According to DFT (PBEsol), a neutral La vacancy in LaCuSb2 [P4/nmm] (32-atom cell) has a mean density of states in a window of roughly ±0.4 eV centred on E_F of 0.373 states/eV per atom. According to DFT (PBEsol), Hg on the Zn site (Hg_Zn) in rhombohedral Ag3Zn2 [R-3m] (1 in 14) has a mean density of states in a window of roughly ±0.4 eV centred on E_F of 0.279 states/eV per atom. According to DFT (PBEsol), tetragonal TiN [I4/mmm] has a mean density of states in a window of roughly ±0.4 eV centred on E_F of 0.404 states/eV per atom, a polarization-averaged intraband plasma energy of 7.885 eV, an ab-plane unscreened plasma frequency of 7.891 eV, an ω_p ∥ c of 7.875 eV, a directionally averaged resistivity–mean free path product of 5.996 10⁻¹⁶ Ω m² and an in-plane ρλ product of 5.982 10⁻¹⁶ Ω m². In experiments on TiN (Fm-3m), the plasma energy is 7 eV. At the revPBE level, Co3NiSi8 [Pmmm] shows a mean density of states in a window of roughly ±0.4 eV centred on E_F of 0.269 states/eV per atom. According to r2SCAN meta-GGA, neutral Ti on the Ga site (Ti_Ga) in cubic TiGa3 [Pm-3m] (32-atom cell) has a mean density of states in a window of roughly ±0.4 eV centred on E_F of 0.467 states/eV per atom. According to DFT (PBE), Hf on the Zr site (Hf_Zr) (site 2 of 2) in orthorhombic ordered Zr1.5Ti0.5N [Amm2] (1 in 12) has a mean density of states in a window of roughly ±0.4 eV centred on E_F of 0.532 states/eV per atom. At the DFT-LDA level, O on the N site (O_N) in tetragonal CaN2 [I4/mmm] (1 in 16) shows a mean density of states in a window of roughly ±0.4 eV centred on E_F of 0.465 states/eV per atom. According to DFT (PBEsol), a neutral Si vacancy (9-fold site) in Pt2Si [P31m] (27-atom cell) has a mean density of states in a window of roughly ±0.4 eV centred on E_F of 0.373 states/eV per atom.